Computed values

With Stillinger-Weber (force field), we obtain for CdZn2S3 (P3m1) (-2.4% biaxial strain in the (0001) plane) an energy relative to the unstrained structure of 10.34 meV per atom and a mean in-plane normal stress in the tension-positive convention of -3.065 GPa. With DFT (LDA), we obtain for AuSn4 (Ccce) (+2.4% uniaxial strain along [001]) (remark: doubtful) an energy relative to the unstrained structure of 3.368 meV per atom. Calculations on PdNiGeSi (Pm) (ε_biax = +4.5% in the (001) plane) with SevenNet-0 (machine-learned potential) (remark: doubtful: it relaxed to a cell whose proportions differ from the given one's by over 8%) yield an energy relative to the unstrained structure of 19.40 meV per atom and a mean in-plane normal stress in the tension-positive convention of 4.545 GPa. Calculations on Co3NiSi4 (R3) (ε_biax = -1% in the (0001) plane) with GFN1-xTB (tight binding) yield an energy relative to the unstrained structure of 1.636 meV per atom and a mean in-plane normal stress in the tension-positive convention of -2.339 GPa. Calculations on a 2D sheet of ordered Sb2S1.5Se1.5 (ε_biax = -1% in plane) with PET-MAD-S 1.6+D3(BJ) (machine-learned potential) yield an energy relative to the unstrained structure of 1.105 meV per atom and a mean normal membrane stress (tension positive) of -0.503 N/m. With PET-OMat-S (machine-learned potential), we obtain for CoZnSiO4 (Imma) (ε_biax = -1% in the (100) plane) an energy relative to the unstrained structure of 2.180 meV per atom and a mean in-plane normal stress in the tension-positive convention of -3.556 GPa. With PET-OMat-S (machine-learned potential), we obtain for a 2D sheet of ordered Al0.625Ga0.375Te0.5Se0.5 (ε_biax = +0.8% in plane) an energy relative to the unstrained structure of 1.008 meV per atom and a mean normal membrane stress (tension positive) of 0.581 N/m. With MACE-MPA-0 (machine-learned potential), we obtain for La3NbO7 (Cmcm) (-1.5% uniaxial strain along [100]) an energy relative to the unstrained structure of 1.931 meV per atom and a uniaxial tensile stress (negative in compression) of -2.668 GPa. With DFT-PBEsol, we obtain for ordered Mg0.5Zn0.5O (Pmn2_1) (ε_biax = +1% in the (001) plane) an energy relative to the unstrained structure of 0.896 meV per atom and a mean in-plane normal stress in the tension-positive convention of 1.290 GPa. With MACE-MPA-0+D3(BJ) (machine-learned potential), we obtain for ordered InGa0.5Al0.5O3 (Cm) (ε_biax = +0.5% in the (100) plane) an energy relative to the unstrained structure of 0.349 meV per atom and a mean in-plane normal stress in the tension-positive convention of 0.936 GPa. With DFT-PBEsol, we obtain for Ti2Si3C5 (P3m1) (+1% [0001] uniaxial strain, lateral dimensions fixed) an energy relative to the unstrained structure of 1.280 meV per atom and a uniaxial tensile stress (negative in compression) of 3.561 GPa. With CHGNet 0.3.0 (machine-learned potential), we obtain for θ-CuGa2 (P4/mmm) (+1.5% uniaxial strain along [110], other dimensions held) an energy relative to the unstrained structure of 0.827 meV per atom and a uniaxial tensile stress (negative in compression) of 0.942 GPa. With PET-OMat-S (machine-learned potential), we obtain for Pt2PdNiSi4 (Pm) (ε_biax = +1% in the (001) plane) an energy relative to the unstrained structure of 2.028 meV per atom and a mean in-plane normal stress in the tension-positive convention of 2.282 GPa. With DFT-PBE, we obtain for AlBAs2 (R3m) (+3.6% uniaxial strain along [1-100]) an energy relative to the unstrained structure of 9.888 meV per atom and a uniaxial tensile stress (negative in compression) of 4.593 GPa. Calculations on ordered BaZr0.5Ti0.5O3 (Fm-3m) (ε_biax = +0.5% in the (001) plane) with SCAN yield an energy relative to the unstrained structure of 0.615 meV per atom and a mean in-plane normal stress in the tension-positive convention of 1.733 GPa. Calculations on Al2NP (R3m) ((11-20) biaxial strain, ε∥ = +2%, ε⊥ = 0) with PET-OMat-S+D3(BJ) (machine-learned potential) yield an energy relative to the unstrained structure of 11.27 meV per atom and a mean in-plane normal stress in the tension-positive convention of 5.756 GPa. Calculations on ordered Ta0.5Nb0.5P2 (Cm) (+2.4% axial strain in the [100] direction) with DFT-PBEsol yield an energy relative to the unstrained structure of 9.384 meV per atom and a uniaxial tensile stress (negative in compression) of 8.056 GPa. Calculations on Si3CSn2 (P3m1) (ε_biax = +1.5% in the (0001) plane) with SCAN yield an energy relative to the unstrained structure of 5.252 meV per atom and a mean in-plane normal stress in the tension-positive convention of 2.674 GPa. With DFT-PBE, we obtain for ordered PbS0.8Se0.2 (C2/m) (ε_biax = -1.5% in the (001) plane) an energy relative to the unstrained structure of 4.195 meV per atom and a mean in-plane normal stress in the tension-positive convention of -1.576 GPa. With PET-OMat-S (machine-learned potential), we obtain for Pd3Cd3Sb2 (Pm) ((010) biaxial strain, ε∥ = +3%, ε⊥ = 0) an energy relative to the unstrained structure of 16.62 meV per atom and a mean in-plane normal stress in the tension-positive convention of 3.939 GPa. Calculations on A15 Ta3Si (-3% axial strain in the [110] direction) with PET-OMat-S (machine-learned potential) yield an energy relative to the unstrained structure of 10.58 meV per atom and a uniaxial tensile stress (negative in compression) of -6.873 GPa. Calculations on ThAu (Cmcm) (ε_biax = +3% in the (001) plane) with SevenNet-l3i5 (machine-learned potential) yield an energy relative to the unstrained structure of 10.51 meV per atom and a mean in-plane normal stress in the tension-positive convention of 2.121 GPa. Calculations on ordered Ga0.5Al0.5P (P-4m2) (+1.5% axial strain in the [001] direction) with GFN1-xTB (tight binding) yield an energy relative to the unstrained structure of 1.074 meV per atom and a uniaxial tensile stress (negative in compression) of 1.061 GPa. With GFN1-xTB (tight binding), we obtain for ordered Sn0.3Ge0.7 (R3m) ((0001) biaxial strain, ε∥ = +2.25%, ε⊥ = 0) an energy relative to the unstrained structure of 10.45 meV per atom and a mean in-plane normal stress in the tension-positive convention of 2.616 GPa. Calculations on MgZn5O6 (R3) ((0001) biaxial strain, ε∥ = +2%, ε⊥ = 0) with rigid-ion Morse (force field) yield an energy relative to the unstrained structure of 9.390 meV per atom and a mean in-plane normal stress in the tension-positive convention of 6.118 GPa. Calculations on cubic perovskite CsCdF3 (Pm-3m) (+2% axial strain in the [110] direction) with DFT-r2SCAN yield an energy relative to the unstrained structure of 1.301 meV per atom and a uniaxial tensile stress (negative in compression) of 1.339 GPa. Calculations on ordered Sc0.5In0.25Al0.25N (Pmmm) (ε_biax = +1.5% in the (001) plane) with PET-OMat-S (machine-learned potential) yield an energy relative to the unstrained structure of 6.417 meV per atom and a mean in-plane normal stress in the tension-positive convention of 6.005 GPa. With CHGNet 0.3.0 (machine-learned potential), we obtain for ordered Ga0.25Al0.75N (P-4m2) (ε_biax = -2.4% in the (110) plane) an energy relative to the unstrained structure of 6.752 meV per atom and a mean in-plane normal stress in the tension-positive convention of -4.143 GPa. Calculations on BaLaBiCl8 (C2) (-1% axial strain in the [010] direction) with PET-OMat-S+D3(BJ) (machine-learned potential) yield an energy relative to the unstrained structure of 0.546 meV per atom and a uniaxial tensile stress (negative in compression) of -0.681 GPa. With MACE-MPA-0 (machine-learned potential), we obtain for β-MnO2 ((100) biaxial strain, ε∥ = -1.5%, ε⊥ = 0) an energy relative to the unstrained structure of 5.266 meV per atom and a mean in-plane normal stress in the tension-positive convention of -6.006 GPa. Calculations on a 2D sheet of In3Se2S (ε_biax = +1% in plane) with DFT-PBEsol yield an energy relative to the unstrained structure of 1.239 meV per atom and a mean normal membrane stress (tension positive) of 0.702 N/m. With DFT (LDA), we obtain for vacancy-ordered double perovskite Cs2ZrI6 ((001) biaxial strain, ε∥ = +1.6%, ε⊥ = 0) an energy relative to the unstrained structure of 2.368 meV per atom and a mean in-plane normal stress in the tension-positive convention of 0.548 GPa.